DFT results

PBEsol gives adsorbed atomic Cl on the (110) surface of Mo (space group Im-3m) (unreconstructed, with the step along [1-11], on the vicinal (5 4 -1) surface with terraces 11.5 Å wide, one Cl per 8.1 Å of step, with Cl at the step, bonded to 2 Mo of the terrace and 1 Mo of the step's edge) a height h above the ideal (unrelaxed) step edge of 1.83 Å, a lateral position relative to the bulk-terminated step edge (lower-terrace side positive) of -1.69 Å and a minimum Cl-Mo distance of 2.48 Å.
PBEsol predicts that H atom adsorption on the (111) surface of copper (space group Fm-3m) (stepped (557) surface, no reconstruction, close-packed A steps separated by 12.4 Å terraces, H adsorbed every 7.6 Å along the step in a threefold hcp site formed by 2 terrace and 1 step-bottom Cu atoms) has a height h above the ideal (unrelaxed) step edge of -1.11 Å, a lateral position relative to the bulk-terminated step edge (lower-terrace side positive) of 3.00 Å and a minimum H-Cu distance of 1.72 Å.
PBEsol gives H atom adsorption on the (0001) surface of ruthenium (space group P6₃/mmc) (unreconstructed vicinal (01-19) surface, close-packed A-type step (square microfacet), alternating A and B steps, average terrace width 10.5 Å, one H per 8.1 Å of step length, H in an fcc hollow site at the step, bound to 1 step-edge and 2 terrace Ru atoms) a height h above the ideal (unrelaxed) step edge of 1.04 Å, a lateral position relative to the bulk-terminated step edge (lower-terrace side positive) of -1.55 Å and a minimum H-Ru distance of 1.89 Å.
PBEsol predicts that adsorbed atomic O on the (111) surface of Rh (space group Fm-3m) (unreconstructed, with the B step (close-packed, with a triangular microfacet), on the vicinal (332) surface with terraces 12.3 Å wide, one O per 8.0 Å of step, with O at the step, in an fcc hollow, bonded to 2 Rh of the terrace and 1 Rh of the step's foot) has a height h above the ideal (unrelaxed) step edge of -0.90 Å, a lateral position relative to the bulk-terminated step edge (lower-terrace side positive) of 2.42 Å and a minimum O-Rh distance of 1.98 Å.
PBEsol gives S atom adsorption on the (111) surface of platinum (space group Fm-3m) (non-reconstructed (332) vicinal, 12.8 Å terraces between close-packed type-B steps with triangular microfacets, S binding to 2 Pt on the step edge and 1 at the step bottom, S–S spacing 8.3 Å along the step) a height h above the ideal (unrelaxed) step edge of 0.08 Å, a lateral position relative to the bulk-terminated step edge (lower-terrace side positive) of 1.47 Å and a minimum S-Pt distance of 2.25 Å.
PBEsol gives gold as a solute on the (111) face of nickel (space group Fm-3m) (Au_ad attached to the A step, unreconstructed (557) vicinal with 12.0 Å wide terraces, step coverage 1 Au per 7.3 Å) a height h above the ideal (unrelaxed) step edge of 0.11 Å, a lateral position relative to the bulk-terminated step edge (lower-terrace side positive) of 2.15 Å and a minimum Au-Ni distance of 2.55 Å.
PBEsol predicts that cadmium as a solute on the (111) face of palladium (space group Fm-3m) (substitutional Cd in the Pd edge row of a close-packed step (type B, triangular microfacet), Cd–Cd spacing 8.2 Å along the step, unreconstructed vicinal (332) with 12.7 Å terraces) has a height h above the ideal (unrelaxed) step edge of 0.08 Å, a lateral position relative to the bulk-terminated step edge (lower-terrace side positive) of 0.00 Å and a minimum Cd-Pd distance of 2.76 Å.